Computed values

compound, case, method, remark, result
a-Al2O3 with an OH site density of 7.2 sites/nm², "reaction C6H6N* + H* → aniline at a full inhibitor layer of aniline (bound by aniline + OH* → C6H6N* + H2O; 4.5 per nm²), 1.11 nm² cell", transition-state theory on r2SCAN+rVV10, this method missed its lab check on layers' densities and losses; one patch of a glass that a learned potential made; the slab has a lower form, "k_B T² d ln k_fwd/dT at 250 °C 0.15 eV; log10 of the forward-reaction A-factor (in 1/s) at 250 °C 12.7; decadic logarithm of the rate constant for the forward step in s⁻¹ at 250 °C 11.3; log10 k_r (reverse reaction, k_r in s⁻¹) at 250 °C 6.8; E_a,des of the gaseous product at 250 °C (Arrhenius) 1.51 eV; log10 of the prefactor of desorption of the gaseous product in s⁻¹ at 250 °C 18.8"
a-HfO2 with an OH site density of 6.7 sites/nm², "reaction C5H13O3Si* + H* → C5H14O3Si at a full inhibitor layer of trimethoxy(propyl)silane (bound by Si(nPr)(OMe)3 + H* → SiC5H13O2* + CH4O; 2.5 per nm²), 1.19 nm² cell", transition-state theory on r2SCAN+rVV10, this method missed its lab check on layers' densities and losses; a higher saddle may lie on the way; one patch of a glass that a learned potential made, "k_B T² d ln k_fwd/dT at 250 °C 1.09 eV; log10 of the forward-reaction A-factor (in 1/s) at 250 °C 14.3; decadic logarithm of the rate constant for the forward step in s⁻¹ at 250 °C 3.8; log10 k_r (reverse reaction, k_r in s⁻¹) at 250 °C 12.6"
a-Si3N4 with 4.3 NH2/nm² and 4.3 NH/nm², "reaction C5HF6O2* + H* → Hhfac at a full inhibitor layer of hexafluoroacetylacetone (enol) (bound by Hhfac + NH2* → C5HO2F6* + NH3; 1.7 per nm²), 1.16 nm² cell", transition-state theory on r2SCAN+rVV10, this method missed its lab check on layers' densities and losses; its edge-sharing tetrahedra may be unusually reactive; one patch of a glass that a learned potential made; the slab has a lower form, "k_B T² d ln k_fwd/dT at 250 °C 3.78 eV; log10 of the forward-reaction A-factor (in 1/s) at 250 °C 13.3; decadic logarithm of the rate constant for the forward step in s⁻¹ at 250 °C -23.1; log10 k_r (reverse reaction, k_r in s⁻¹) at 250 °C 8.6; E_a,des of the gaseous product at 250 °C (Arrhenius) 0.72 eV; log10 of the prefactor of desorption of the gaseous product in s⁻¹ at 250 °C 17.6"